First-principles data

At the ωB97M-V/SMD//B3LYP-D4 level, the aqueous reaction GeF3-OSi(OH)3 + HF (Ge–O cleavage, Ge silicate cluster model) (1 M etchant, 3 more waters treated explicitly, associative channel) (remark: this method missed its lab check; no saddle was found, so a constrained structure stands in for it) shows a free energy of the Ge–O bond-forming transition state TS1 relative to the isolated reactants at 25 °C of 20.4 kJ/mol.
At the DLPNO-CCSD(T)/CBS//B3LYP-D4 plus ωB97M-V/SMD solvation level, the aqueous oxidation of the Si-Si bond of SiH(SiH3)F-SiH3 (a cluster model of silicon) by H2O2 with F⁻ (3 further explicit waters, etchant at 1 mol/L, its parts already together, multistep oxidation) (remark: this method missed its lab check; no saddle was found, so a constrained structure stands in for it) shows a ΔG_TS1 referenced to the separate reactants (Si–O bond making and H transfer, T = 25 °C) of 42.2 kJ/mol.
According to ωB97M-V/SMD//B3LYP-D4, Si–Si bond cleavage in the silicon cluster model Si(SiH3)2F-SiH3 by OH⁻ in the presence of N(CH3)4⁺ in aqueous solution (reactants plus 3 explicit H2O, preformed etchant complex conc. 1 M, associative mechanism) (remark: this method missed its lab check; in ωB97M-V/SMD it lies below a neighboring minimum, so is no barrier from that side; a structure keeps a stray imaginary mode) has a ΔG_TS1 referenced to the separate reactants (Si–O bond making and H transfer, T = 25 °C) of 13.4 kJ/mol.
According to ωB97M-V/C-PCM//B3LYP-D4, the aqueous cleavage of the Si-O bond of SiH2(SiH3)-OH (a cluster model of silicon) by water (helped by H3PO4) (1 M etchant, 3 more waters treated explicitly, associative channel) (remark: this method missed its lab check; in ωB97M-V/SMD it lies below a neighboring minimum, so is no barrier from that side) has a ΔG_TS1 referenced to the separate reactants (Si–O bond making and H transfer, T = 25 °C) of 57.5 kJ/mol.
At the PBE0-D3(BJ)/SMD//B3LYP-D4 level, the cleavage of the Si–O bond by aqueous HF2⁻ in the SiF3-OSi(OH)3 cluster model of SiO2 (1 M etchant, 2 more waters treated explicitly, associative channel) (remark: this method missed its lab check; the vibrations don't confirm a saddle) shows a free energy of the Si–F bond-forming transition state TS1 relative to the isolated reactants at 25 °C of 9.3 kJ/mol.
At the PBE0-D3(BJ)/SMD//B3LYP-D4 level, the aqueous cleavage of the Si-B bond of SiF3-BH3⁻ (a cluster model of boron-doped silicon) by HF (3 further explicit waters, etchant at 1 mol/L, associative path) (remark: this method missed its lab check; in ωB97M-V/SMD it lies below a neighboring minimum, so is no barrier from that side) shows a ΔG_TS1 referenced to the separate reactants (Si–F bond making and H transfer, T = 25 °C) of 77.7 kJ/mol.
According to ωB97M-V/C-PCM//B3LYP-D4, the aqueous oxidation of the Si-Ge bond of SiH2-Ge on an edge of a ten-atom cage cut from silicon and capped with H, as on a (100) face, with Si elsewhere (a cluster model of SiGe) by H2O2 (3 more waters included explicitly, 1 mol dm⁻³ etchant, oxidation proceeds stepwise) (remark: this method missed its lab check; in ωB97M-V/SMD it lies below a neighboring minimum, so is no barrier from that side) has a Gibbs free energy of the first transition state (Si-O bond formation and 2 H transfers) relative to the separated reactants at 25 °C of 104.0 kJ/mol.
According to ωB97M-V/C-PCM//B3LYP-D4, the cleavage of the Si–H bond in the SiH(SiH3)(OH)–H cluster model of silicon by F⁻ in aqueous solution (1 M etchant, 3 more waters treated explicitly, associative channel) (remark: this method missed its lab check; no saddle was found, so a constrained structure stands in for it) has a free energy of the Si–F bond-forming transition state TS1 relative to the isolated reactants at 25 °C of 46.4 kJ/mol.